DFT results

ZnHg5Te6 (I222)
functional: DFT (r2SCAN)
density: 8.226 g/cm³
mean NN distance: 2.740 angstrom
lattice constant a: 4.662 angstrom
unit cell dimension b: 7.739 angstrom
unit cell dimension c: 20.52 angstrom
avg. distance from Zn to its 4 NNs: 2.684 angstrom

ordered CdSi$_{0.5}$Ge$_{0.5}$P$_{2}$ (No. 82)
functional: DFT (r2SCAN)
density: 4.271 g/cm³
mean NN distance: 2.342 angstrom
lattice constant a: 5.728 angstrom
unit cell dimension c: 10.65 angstrom
avg. distance from Ge to its 4 NNs: 2.336 angstrom
avg. distance from Si to its 4 NNs: 2.253 angstrom

Nb3Ni (Pm-3n)
functional: DFT (r2SCAN)
density: 8.599 g/cm³
mean NN distance: 2.610 angstrom
lattice constant a: 5.070 angstrom
average distance from the Nb site to its 14 nearest neighbors: 2.946 angstrom

Ba$_{2}$Cd$_{2}$As$_{2}$O (No. 139)
functional: DFT-PBEsol
density: 6.313 g/cm³
mean NN distance: 2.597 angstrom
lattice constant a: 4.629 angstrom
unit cell dimension c: 16.33 angstrom
average distance from the Cd site to its 2 nearest neighbors: 2.315 angstrom

TaAu (Pm-3m), 1 + 1 superlattice
functional: DFT (r2SCAN)
density: 17.69 g/cm³
mean NN distance: 2.845 angstrom
lattice constant a: 3.286 angstrom
avg. distance from Ta to its 8 NNs: 2.845 angstrom
avg. distance from Au to its 8 NNs: 2.845 angstrom

Pb$_{2}$SiS$_{4}$ (No. 40)
functional: hybrid DFT (HSE06)
density: 5.382 g/cm³
mean NN distance: 2.340 angstrom
lattice constant a: 9.724 angstrom
unit cell dimension b: 9.981 angstrom
unit cell dimension c: 7.258 angstrom
average distance from the Pb site to its first coordination shell: 3.017 angstrom
experiment: Pb2SiS4 (monoclinic, P21/c): density = 5.51 g/cm³ (calculated from X-ray cell)

SrSbPO6 (P312)
functional: DFT (r2SCAN)
density: 4.883 g/cm³
mean NN distance: 1.846 angstrom
lattice constant a: 4.951 angstrom
unit cell dimension c: 5.387 angstrom
average distance from the P site to its 6 nearest neighbors: 1.730 angstrom

wurtzite HgTe
functional: DFT-PBEsol
density: 7.894 g/cm³
mean NN distance: 2.818 angstrom
lattice constant a: 4.597 angstrom
unit cell dimension c: 7.543 angstrom
average distance from the Te site to its 4 nearest neighbors: 2.820 angstrom
experiment: HgTe (F-43m): density = 8.17 g/cm³

ordered TaSi$_{0.5}$Ge$_{0.5}$ (No. 38)
functional: DFT (r2SCAN)
density: 12.15 g/cm³
mean NN distance: 2.528 angstrom
lattice constant a: 3.905 angstrom
unit cell dimension b: 3.476 angstrom
unit cell dimension c: 9.317 angstrom
average distance from the Ta site to its 7 nearest neighbors: 2.670 angstrom

Mg$_{3}$BeTe$_{4}$ (No. 215)
functional: hybrid DFT (HSE06)
density: 4.019 g/cm³
mean NN distance: 2.603 angstrom
lattice constant a: 6.255 angstrom
average distance from the Be site to its 4 nearest neighbors: 2.492 angstrom

ordered Ag$_{2}$Si$_{0.5}$Ge$_{0.5}$Se$_{0.5}$S$_{2.5}$ (No. 8)
functional: DFT (r2SCAN)
density: 4.779 g/cm³
mean NN distance: 2.292 angstrom
lattice constant a: 7.132 angstrom
unit cell dimension b: 11.74 angstrom
unit cell dimension c: 7.156 angstrom
angle β between the conventional lattice vectors a and c: 116.5 °

KC$_{2}$O$_{2}$ (No. 12)
functional: DFT-PBEsol
density: 1.958 g/cm³
mean NN distance: 1.542 angstrom
lattice constant a: 12.49 angstrom
unit cell dimension b: 6.755 angstrom
unit cell dimension c: 3.876 angstrom
angle β between the conventional lattice vectors a and c: 99.22 °